Formula; Symmetry; Method; Result
Sr2RhIr3Ge4; P-4m2; r2SCAN meta-GGA; states at Fermi level with spin-orbit coupling 0.44 per eV per atom
Zr2PTe; P63/mmc; r2SCAN meta-GGA; states at Fermi level with spin-orbit coupling 0.38 per eV per atom
SrAu2Ge; Cmcm; r2SCAN meta-GGA; states at Fermi level with spin-orbit coupling 0.35 per eV per atom
Hf2CoCu; Fm-3m; r2SCAN meta-GGA; "states at Fermi level with spin-orbit coupling 0.57 per eV per atom; cohesive energy with spin-orbit coupling 5.39 eV/atom"
Fe4CoIrSi2; P-4m2; r2SCAN meta-GGA; "states at Fermi level with spin-orbit coupling 0.35 per eV per atom; cohesive energy with spin-orbit coupling 5.18 eV/atom"
CrAu5; Cmmm; r2SCAN meta-GGA; states at Fermi level with spin-orbit coupling 0.26 per eV per atom
Rb2Tl3OsO6; C2/m; r2SCAN meta-GGA; states at Fermi level with spin-orbit coupling 0.21 per eV per atom
LaPtIn6; P4/mmm; r2SCAN meta-GGA; states at Fermi level with spin-orbit coupling 0.28 per eV per atom
Pd7P2Te; I4/mmm; r2SCAN meta-GGA; states at Fermi level with spin-orbit coupling 0.55 per eV per atom
Ta3NbOs2; Cmmm; r2SCAN meta-GGA; "states at Fermi level with spin-orbit coupling 0.29 per eV per atom; cohesive energy with spin-orbit coupling 7.81 eV/atom"
RaSrCu3AmO7; Pmm2; r2SCAN meta-GGA; states at Fermi level with spin-orbit coupling 0.36 per eV per atom
Sc5Ir4In; P4/mmm; r2SCAN meta-GGA; states at Fermi level with spin-orbit coupling 0.23 per eV per atom